Calculated properties

compound  space group  case  functional  remark  formation energy [eV]
ScRh6As4  P-6m2  neutral Rh vacancy (4-fold site), 33-atom cell, from the pure elements  optB88-vdW  doubtful: it includes the strain energy of another functional's geometry  0.34